First-principles data

DFT-PBEsol gives trigonal SrCdS2O8 (P-3m1) a bulk modulus of 68 GPa. DFT-HSE06 gives tetragonal ZrHfCN (I-4m2) a computed bandgap of 0.00 eV. DFT-PBEsol predicts that orthorhombic Zr5Nb3Pd2 (Amm2) has an atomic volume of 19.0 Å3/atom. DFT-r2SCAN predicts that cubic Ca3MgTe4 (Pm-3m) has a directional harmonic mean hole mass ⟨1/m_h*⟩⁻¹ of 0.307 m₀, a frequency of the highest optical mode at Γ in the computed cell of 183.6 cm^-1 and a CaTe–MgTe mixing energy (Fm-3m endmembers as reference) of 37.93 meV/atom. DFT-PBEsol predicts that tetragonal Ag2NaNbSe4 (I-42m) (on the lattice of K2NaNbSe4) has a lowest zone-centre optic mode frequency (negative when imaginary) of -86.79 cm^-1. MACE-MPA-0 (machine-learned potential) gives hexagonal Nb4InZnC2 (P-6m2) a lowest zone-centre optic mode frequency (negative when imaginary) of 63.69 cm^-1. DFT-PBEsol predicts that orthorhombic Ti3Ir2NiZnAl2 (Amm2) has an atomic volume of 14.4 Å3/atom. DFT-PBEsol predicts that rhombohedral YWN3 (R3c) has a static dielectric constant of 74.7. DFT-HSE06 predicts that rhombohedral CaSr2Br6 (R-3m) has a computed bandgap of 5.56 eV. DFT-PBEsol predicts that ferroelectric orthorhombic HfO2 (-1% biaxial strain in the (100) plane) has a lowest zone-centre optic mode frequency (negative when imaginary) of 125.1 cm^-1, a κ_l,avg (300 K) of 12.89 W/mK and an isotopically pure lattice thermal conductivity κ_pure at room temperature, averaged over x, y and z of 12.94 W/mK. Measurements on unstrained HfO2 (phase not stated) find a thermal conductivity of 1.14 W/(m K) (298 to 698 K). r²SCAN+D3(BJ) gives orthorhombic MgCuO2 (Cmme) (-3% uniaxial strain along [010]) a near-Fermi-level density of states (DOS, window half-width ≈ 0.2 eV) of 0.247 states/eV per atom, a total energy per atom referenced to zero strain of 7.265 meV/atom and a uniaxial stress σ (positive in tension) of -8.699 GPa. DFT-PBEsol gives monoclinic Rb4AuI2Cl (P2/m) (remark: doubtful) a directional harmonic mean hole mass ⟨1/m_h*⟩⁻¹ of 1.162 m₀. DFT-HSE06 predicts that monoclinic In2Ga2AsP2Sb (P2) has a computed lowest direct bandgap of 0.613 eV. DFT-r2SCAN predicts that orthorhombic RbKBr2F2 (Cmcm) (remark: doubtful) has a directional harmonic mean hole mass ⟨1/m_h*⟩⁻¹ of 1.953 m₀. HSE12+SOC gives fluorite-type AuAl2 a near-Fermi-level density of states (DOS, window half-width ≈ 0.2 eV) of 0.246 states/eV per atom and a mean carrier speed at the Fermi energy of 12.16 10⁵ m/s. optPBE-vdW gives monoclinic Be2ZnCdS4 (Pm) a lowest zone-centre optic mode frequency (negative when imaginary) of 62.35 cm^-1. LDA+U predicts that tetragonal LaCo2Ge2 (I4/mmm) has a computed bandgap of 0.00 eV. PET-OMat-S (machine-learned potential) gives orthorhombic Sc2AgZn (Cmcm) an isotropic shear modulus μ (Hill approximation) of 35.52 GPa, a VRH-averaged elastic modulus E of 92.00 GPa, a ν (Hill average) of 0.295, a longitudinal sound velocity v_l (polycrystalline) of 4.680 km/s, a polycrystalline transverse sound velocity of 2.524 km/s and a Debye temperature from elastic constants of 311.2 K. DFT-HSE06 gives monoclinic Rb3Cr3Se5S (Cm) a crystallographic density D_x of 4.776 g/cm³, an avg. NN distance r_NN of 2.728 Å, a cell length a of 6.616 Å, a b-axis lattice constant of 11.46 Å, a c of 8.007 Å and a lattice angle β of the conventional cell of 106.0 deg. DFT-PBEsol predicts that cubic Nb3Ru (Pm-3n) (remark: doubtful) has a near-Fermi-level density of states (DOS, window half-width ≈ 0.4 eV) of 0.735 states/eV per atom. DFT-HSE06 predicts that tetragonal Hf2CrIn (P4/mmm) (+2.4% uniaxial strain along [100]) has an atomic volume of 19.3 Å3/atom. DFT-r2SCAN gives NaGdSe2 (R-3m) a maximum local spin moment of 7.020 μ_B. DFT-r2SCAN predicts that rhombohedral NaMg4Sb3 (R-3m) has an atomic volume of 28.2 Å3/atom. r²SCAN+rVV10 gives orthorhombic RhP (Pnma) (on the lattice of CoP) a near-Fermi-level density of states (DOS, window half-width ≈ 0.2 eV) of 0.272 states/eV per atom.